| compound | symmetry | theory | remark | result |
|---|---|---|---|---|
| K₂NpTe₃ | C2/m | HSE06 | - | calculated E_g^dir 1.80 eV |
| Ac₂CrFeO₆ | P4/mmm | HSE06 | - | calculated E_g^dir 3.49 eV; calculated band gap in the presence of spin-orbit coupling 3.35 eV |
| F₆LiPuRb₂ | Fm3̄m | HSE06 | - | calculated E_g^dir 4.09 eV |
| Na₂Se₄SnTh | P2/m | r2SCAN+rVV10 | - | calculated E_g^dir 1.46 eV; calculated band gap in the presence of spin-orbit coupling 1.27 eV |
| ZnFe3(P2O7)2 | P21/c | HSE06 | - | calculated E_g^dir 3.22 eV |
| LaNpO₂Te | Cmcm | r2SCAN | - | calculated E_g^dir 1.15 eV; calculated band gap in the presence of spin-orbit coupling 0.89 eV |
| F₆FeTl₂V | I4/mmm | HSE06 | - | calculated E_g^dir 2.37 eV; calculated band gap in the presence of spin-orbit coupling 2.18 eV |
| Co2V3W(PO4)6 | P1 | HSE06 | - | calculated E_g^dir 2.16 eV |
| C₁₃H₈BrNO₃S | P1̄ | HSE06 | - | calculated E_g^dir 2.62 eV; calculated band gap in the presence of spin-orbit coupling 2.59 eV |
| As₂BaInTl | C2/m | HSE06 | - | calculated E_g^dir 0.92 eV; calculated band gap in the presence of spin-orbit coupling 0.33 eV; calculated smallest direct gap including spin–orbit coupling (SOC) 0.85 eV |
| C₁₂H₁₁ClO | Cc | HSE06 | - | calculated E_g^dir 2.89 eV; calculated band gap in the presence of spin-orbit coupling 2.89 eV |
| ordered InSb₀.₇₅As₀.₂₅ | P4̄3m | HSE06 | - | calculated E_g^dir 0.23 eV; calculated band gap in the presence of spin-orbit coupling 0.00 eV |
| NpS₆Sm₂Tl₂ | C2/m | HSE06 | 4f levels left out | calculated E_g^dir 2.29 eV |
| F₂GeH₄N₂ | C2/m | HSE06 | - | calculated E_g^dir 5.80 eV; calculated band gap in the presence of spin-orbit coupling 5.75 eV |
| F₆NaNiRu | C2/m | r2SCAN+U | - | calculated E_g^dir 0.65 eV |
| CeSe₄Tl₅ | C2/m | HSE06 | - | calculated E_g^dir 1.68 eV |
| F₈Pb₂Th | C2/m | HSE06 | - | calculated E_g^dir 6.69 eV; calculated band gap in the presence of spin-orbit coupling 6.07 eV; calculated smallest direct gap including spin–orbit coupling (SOC) 6.23 eV |
| BaEuS₄Si | P2₁/m | HSE06 | - | calculated E_g^dir 2.28 eV |
| Cl₆CsOs | R3̄m | HSE06 | - | calculated E_g^dir 2.29 eV |
| Cl₁₁Hg₅K | C2/m | HSE06 | - | calculated E_g^dir 4.18 eV; calculated band gap in the presence of spin-orbit coupling 3.86 eV; calculated smallest direct gap including spin–orbit coupling (SOC) 4.16 eV |
| CrAsS | Pca21 | HSE06 | - | calculated E_g^dir 2.19 eV |
| K2Ac2Hf3O10 | I4/mmm | HSE06 | - | calculated E_g^dir 5.38 eV; calculated band gap in the presence of spin-orbit coupling 5.29 eV; calculated smallest direct gap including spin–orbit coupling (SOC) 5.29 eV |
| K₂NaO₄P | I4̄ | HSE06 | - | calculated E_g^dir 6.03 eV; calculated band gap in the presence of spin-orbit coupling 5.92 eV |
| CdMg₅S₆ | C2/m | HSE06 | - | calculated E_g^dir 3.08 eV; calculated band gap in the presence of spin-orbit coupling 3.06 eV |
| MgCdSeS | P3m1 | GW (G0W0@r2SCAN) | - | calculated E_g^dir 2.95 eV; spectral weight of the quasiparticle peak at the VBM 0.78; spectral weight of the quasiparticle peak at the CBM 0.81; calculated band gap in the presence of spin-orbit coupling 2.83 eV; calculated smallest direct gap including spin–orbit coupling (SOC) 2.83 eV |
| BaF₆FeK | P312 | HSE06 | - | calculated E_g^dir 5.46 eV |
| O₃SrTe | Pnma | HSE06 | - | calculated E_g^dir 4.77 eV; calculated band gap in the presence of spin-orbit coupling 4.71 eV; calculated smallest direct gap including spin–orbit coupling (SOC) 4.76 eV |
| Ba8In6O17 | C2/m | HSE06 | - | calculated E_g^dir 1.67 eV; calculated band gap in the presence of spin-orbit coupling 1.66 eV |
| HgK₂NpO₆ | C2/m | HSE06 | - | calculated E_g^dir 1.10 eV |
| CoGa₂O₄ | Imma | HSE06 | - | calculated E_g^dir 2.62 eV |
| ordered Ba₀.₅Ca₀.₅Hf₀.₅Zr₀.₅O₃ | F4̄3m | HSE06 | - | calculated E_g^dir 4.99 eV; calculated band gap in the presence of spin-orbit coupling 4.95 eV; calculated smallest direct gap including spin–orbit coupling (SOC) 4.95 eV |
| C₃₂H₂₆CoF₆N₂O₆ | P1̄ | HSE06 | - | calculated E_g^dir 3.29 eV |